First-principles data

| crystal | space group | method | result |
|---|---|---|---|
| Ag2O | Imma | GGA-PBEsol | highest zone-centre vibration of the computed cell 482.2 cm⁻¹ |
| BeS | P4/nmm | r²SCAN+D3(BJ) | highest zone-centre vibration of the computed cell 698.9 cm⁻¹ |
| Ga2BN2As | Imm2 | HSE06 hybrid DFT | highest zone-centre vibration of the computed cell 828.0 cm⁻¹ |
| Hf2O | Pnnm | SevenNet-0 (machine-learned potential) | highest zone-centre vibration of the computed cell 333.7 cm⁻¹ |
| Na3InI3Cl3 | P1 | r2SCAN meta-GGA | highest zone-centre vibration of the computed cell 226.6 cm⁻¹ |
| cubic ZrO2 | Fm-3m | GGA-PBEsol | highest zone-centre vibration of the computed cell 677.6 cm⁻¹ |
| K2I3Br | C2/m | GGA-PBEsol | highest zone-centre vibration of the computed cell 175.2 cm⁻¹ |
| Ir4SeS3F4 | R3m | HSE06+D3 | highest zone-centre vibration of the computed cell 460.2 cm⁻¹; energy of mixing from IrSF and IrSeF in the R3m structure -0.044 meV/atom |